Computed values

formula & space group & case & functional & result & lab value \\
\hline
GeTi$_2$O$_6$ & #5 & - & PBE & shear modulus (Hill average) 15.42 GPa; Young's modulus (Hill average) 32.35 GPa; Poisson's ratio (Hill average) 0.049; longitudinal speed of sound in a polycrystal 3.488 km/s; transverse speed of sound in a polycrystal 2.402 km/s & - \\
CuSrBaO$_3$ & #44 & - & PBEsol & lattice constant a 3.661 Å; lattice constant b 4.028 Å; lattice constant c 12.74 Å; density 5.946 g/cm³; mean distance to the nearest neighbour 2.150 Å; shortest distance from O to its first shell of neighbours 1.898 Å & - \\
Sn$_3$GeO$_8$ & #71 & - & SevenNet-l3i5 (machine-learned potential) & formation energy -1.6 eV per atom & - \\
GeS$_2$ & - & ultrathin sheet & PBEsol & ionization potential 5.6 eV & - \\
InSc$_2$YN$_4$ & #119 & +2.25% biaxial strain parallel to (001), zero out-of-plane strain & PBEsol & mean distance to the nearest neighbour 2.256 Å; shortest distance from N to its first shell of neighbours 2.208 Å; longest distance from N to its first shell of neighbours 2.413 Å & - \\
tridymite-type AlPO$_4$ & #186 & - & PBE & lattice constant a 5.336 Å; lattice constant c 8.706 Å; density 1.887 g/cm³; mean distance to the nearest neighbour 1.564 Å; shortest distance from Al to its first shell of neighbours 1.737 Å; longest distance from Al to its first shell of neighbours 1.737 Å & AlPO4 (phase not stated): density 2618 kg/m³ (single crystal) \\
MoNbS$_3$Se & #156 & at 3 gigapascals & PBE+D3(BJ) & lattice constant a 3.225 Å; lattice constant c 11.72 Å; density 5.725 g/cm³; mean distance to the nearest neighbour 2.440 Å; shortest distance from Mo to its first shell of neighbours 2.396 Å; longest distance from Mo to its first shell of neighbours 2.521 Å & - \\
Al$_4$PSbAs$_2$ & #82 & +0.8% (001) biaxial strain & PET-OMAD-S (machine-learned potential) & volume 24 Å³ per atom & - \\